Computed values

glassy InGaZnO4, Ga atom (bonded to 5 O; 2.51 Å from the defect) at an O vacancy holding two H (charge +2; as one H on metal and a hydroxyl; the missing O was bonded to 2 In and 1 Zn; nearest metals In at 2.0 Å, In at 2.3 Å, Zn at 2.7 Å, Ga at 3.4 Å and Ga at 3.6 Å) by HSE06 on r2SCAN geometries (remark: such values missed their lab check; a learned potential made the glass; the structure isn't a minimum in HSE06) → ⁷¹Ga C_Q 9.0 MHz
amorphous oxide with a metal composition of In:Ga:Zn = 2:2:1, Ga atom (neighbours O at 1.89, 1.95, 2.04 and 2.04 Å; H at 1.58 Å; nearest metal Ga at 2.89 Å; 1.58 Å from the defect) at interstitial H (charge -1; as H on metal; nearest metals Ga at 1.6 Å, In at 2.7 Å, Zn at 2.8 Å, In at 3.1 Å and Ga at 3.5 Å) by LAK on r2SCAN geometries (remark: such values missed their lab check; a learned potential made the glass; usually not the lowest form at this charge; includes a lasting rearrangement of the glass) → ⁷¹Ga C_Q -29.2 MHz, electric field gradient asymmetry parameter 0.15
glassy Ga2O3, Ga atom (bonded to 5 O at 1.86 to 2.06 Å), defect-free, quenched sample 2 by HSE06 on r2SCAN geometries (remark: such values missed their lab check; a learned potential made the glass) → ⁷¹Ga C_Q 7.2 MHz
amorphous oxide with a metal composition of In:Ga:Zn = 2:1:2, Ga atom (bonded to 4 O at 1.82 to 1.93 Å), defect-free, quenched sample 2 by DFT (r2SCAN) (remark: such values missed their lab check; a learned potential made the glass) → ⁷¹Ga C_Q 19.7 MHz, electric field gradient asymmetry parameter 0.73
amorphous oxide with a metal composition of In:Ga:Zn = 2:1:1, Ga atom (with a share of the trapped electrons; neighbours O at 1.81, 1.85 and 1.93 Å; nearest metal In at 2.67 Å; 1.91 Å from the defect) at an O vacancy (charge 0; the missing O was bonded to 3 In and 1 Ga; nearest metals In at 1.8 Å, Ga at 1.9 Å, In at 2.6 Å, In at 3.4 Å and In at 3.6 Å) by DFT (r2SCAN) (remark: such values missed their lab check; a learned potential made the glass) → ⁷¹Ga C_Q 15.7 MHz, electric field gradient asymmetry parameter 0.65
amorphous In-Ga-Zn oxide (In:Ga:Zn = 1:3:2), Ga atom (bonded to 4 O at 1.79 to 1.84 Å), defect-free, quenched sample 5 by LAK on r2SCAN geometries (remark: such values missed their lab check; a learned potential made the glass) → ⁷¹Ga C_Q 11.2 MHz
amorphous oxide with a metal composition of In:Ga:Zn = 1:4:1, Ga atom (bonded to 5 O at 1.85 to 2.08 Å), defect-free, quenched sample 1 by HSE06 on r2SCAN geometries (remark: such values missed their lab check; a learned potential made the glass) → ⁷¹Ga C_Q -13.2 MHz
amorphous oxide with a metal composition of In:Ga:Zn = 1:1:2, Ga atom (bonded to 4 O; 2.98 Å from the defect) at an O vacancy (charge +2; the missing O was bonded to 1 Ga and 2 Zn; nearest metals Zn at 2.4 Å, Zn at 2.5 Å, Ga at 3.0 Å, Zn at 3.6 Å and Zn at 3.6 Å) by HSE06 on r2SCAN geometries (remark: such values missed their lab check; a learned potential made the glass) → ⁷¹Ga C_Q 21.9 MHz